DD-PBE0 predicts that H at an interstitial site in amorphous In-Ga-Zn oxide (In:Ga:Zn = 1:1:2 at. ratio) (mean over sites, Fermi level at the conduction band minimum, against ½H2) (remark: a learned potential made the glass; not checked against measurements) has an E^f (q = +1) of -0.32 eV and a formation energy in charge state -1 (hydride configurations only for charge -1) of 0.56 eV. HSE06 hybrid DFT gives tetragonal (P42/nmc) HfO2 with Be on 9.38% of the cation sites and compensating vacancies on 4.69% of the O sites (stress-free, one quasi-random Hf29Be3O61 cell) (remark: not checked against measurements; the tetragonal cell is distorted, and is tetragonal only on average) a pseudocubic short-axis length of 5.061 Å, an intermediate pseudocubic lattice parameter of 5.073 Å and a longest pseudocubic lattice parameter of 5.181 Å. PBE0-D3(BJ)//ωB97X-D3(BJ) gives gaseous Mo(iPrCp)2H (name: hydridobis(isopropylcyclopentadienyl)molybdenum) (remark: not checked against measurements; a ground state's spin is unsure) an adiabatic IP (cation undergoes rearrangement) of 5.76 eV. r²SCAN+rVV10//rev-vdW-DF2 gives Al(C$_2$H$_5$)$_2$Cl* dissociation to Al(C$_2$H$_5$)$_2$* + Cl* on the RhAl(110) surface exposing both Al and Rh (remark: the same calculation in rev-vdW-DF2 missed its lab check) a forward barrier E$_a$,fwd, referenced to the adsorbed reactant of 0.32 eV and a saddle-point energy with respect to the gaseous reactant of -1.74 eV.